First-principles data

We ran r2SCAN+rVV10 on the reaction O-Y(C5H5)2* + H2O → O-Y(C5H5)(OH)* + CpH (co-reactant's ligand exchange; following O-H* + YCp3 → O-Y(C5H5)2* + CpH; the grafted Y is bonded to one O and one OH of the surface) on SiO2(101) (α-cristobalite, 4.9 single silanols/nm²) (1.63 nm² surface cell) (remark: this method missed its lab check on barriers) and found that its E_act (adsorbed reactants → TS) is 1.00 eV, its energy of the transition state with respect to the infinitely separated reactants is -0.04 eV and its ΔE‡_rev (adsorbed products → TS) is 0.29 eV.
We ran HSE06-D3(BJ)//r2SCAN+rVV10 with a ωB97M-V cluster correction on the etch step (*Ge)SiH2Cl + HF(g) → *GeH + SiH2ClF(g) (HF breaking the last Si-Ge back bond) on slab of Ge(111) whose top-layer atoms are each capped with one H (1.25 nm² supercell) (remark: r2SCAN+rVV10 missed its lab check on barriers) and found that its E_act (adsorbed reactants → TS) is 1.68 eV, its E_TS (relative to separated reactants) is 1.48 eV and its ΔE‡_rev (adsorbed products → TS) is 2.63 eV.
When the reaction O-H* + O-TiCl3* → (O)2TiCl2* + HCl (later ligand exchange; following O-H* + TiCl4 → O-TiCl3* + HCl; the grafted Ti is bonded to two O and one OH of the surface) on (001) surface of monoclinic HfO2, hydroxylated with 7.6 bridging OH per nm² (1.06 nm² surface cell) is calculated with HSE06-D3(BJ)//r2SCAN+rVV10 (remark: r2SCAN+rVV10 missed its lab check on barriers; no saddle was found), the energy barrier is 2.15 eV.
We ran rev-vdW-DF2//r2SCAN+rVV10 on the reaction SiH3(NiPr2) → SiH3* + NiPr2* (dissociative adsorption) on Si(100)-p(2×2), bare, with buckled dimers (1.18 nm² surface cell) (remark: r2SCAN+rVV10 missed its lab check on barriers; the path was followed in a higher electronic state) and found that its E_act (adsorbed reactants → TS) is 0.30 eV, its energy of the transition state with respect to the infinitely separated reactants is -0.94 eV, its reverse activation energy is 1.06 eV and its overall kinetic barrier (largest E_later − E_earlier over all pairs of states) is 0.30 eV.
When the reaction O-H* + (O)2Ta(NtBu)(NEt2)* → (O)3Ta(NtBu)* + HNEt2 (later ligand exchange; following O-H* + Ta(NtBu)(NEt2)3 → O-Ta(NtBu)(NEt2)2* + HNEt2 and then O-H* + O-Ta(NtBu)(NEt2)2* → (O)2Ta(NtBu)(NEt2)* + HNEt2; the grafted Ta is bonded to two O and one OH of the surface) on hydroxylated α-Al2O3(0001) surface with 15.3 nm⁻² of bridging OH (1.37 nm² surface cell) is calculated with rev-vdW-DF2//r2SCAN+rVV10 (remark: r2SCAN+rVV10 missed its lab check on barriers), the energy barrier is 0.22 eV, the ΔE‡_rev (adsorbed products → TS) is 0.68 eV and the effective activation barrier E_eff (maximum height of any state above any preceding state, desorption included) is 1.02 eV.
When the etch step (*GeH)(*Si)2Si(OH) + HF(g) → (*GeH)(*Si)SiF(OH) + *SiH (HF breaking the Si-Si back bond) on OH- and H-capped Si0.5Ge0.5(100) (each dimer's Si bearing OH, its Ge bearing H, on alternate sides of the row) (Si site with starting neighbours O 1.66 Å, Si 2.35 Å, Si 2.37 Å, Ge 2.47 Å, cell area 1.22 nm²) is calculated with ωB97M-V//r2SCAN+rVV10 (remark: r2SCAN+rVV10 missed its lab check on barriers; one random arrangement of the alloy), the E(TS) − E(adsorbed state) is 1.86 eV, the E_TS relative to the separated reactants is 1.21 eV and the reverse activation energy is 2.31 eV.
We ran HSE06-D3(BJ)//r2SCAN+rVV10 on the reaction N-H* + MoCl5 → N-MoCl4* + HCl (first ligand exchange) on β-Si3N4(0001) with mixed NH2 (6.0 per nm²) and NH (6.0 per nm²) termination (surface cell area 1.50 nm²) (remark: r2SCAN+rVV10 missed its lab check on barriers; a lower path may exist) and found that its energy barrier from a local minimum to a saddle point, largest along the path is 0.29 eV.